Simulation summary

Task: estimate the r²SCAN+rVV10 result for the etch step *RuCl + *Cl → RuCl2(g) (the Ru is an adatom, and takes Cl from the terrace) on Ru(0001) with 6.0 Cl per nm² on its terrace (1.01 nm² cell).
Answer: r(Ru-Cl) at the TS, bond formed 2.54 Å, r‡(Ru-Cl), shorter of two cleaved bonds 2.90 Å, Ru-Cl distance at the transition state, a bond that the reaction breaks, longer of two 3.38 Å and lower bound on the barrier's imaginary frequency along the reaction coordinate at the transition state 73 cm-1